Formula	Space group	System	Functional	Result
orthorhombic BeZn₂S₂Te	Imm2, orthorhombic	-	PET-MAD-S 1.6 (machine-learned potential)	average lattice thermal conductivity at room temperature 18.11 W/(m K); isotopically pure lattice thermal conductivity κ_pure at room temperature, averaged over x, y and z 19.21 W/(m K)
GaAlP2	P-4m2	at 3 GPa	PET-MAD-S 1.6 (machine-learned potential)	average lattice thermal conductivity at room temperature 55.38 W/(m K); κ_lat ⊥ c at room temperature 60.06 W/(m K); c-axis lattice thermal conductivity at room temperature 46.01 W/(m K); isotopically pure lattice thermal conductivity κ_pure at room temperature, averaged over x, y and z 56.99 W/(m K)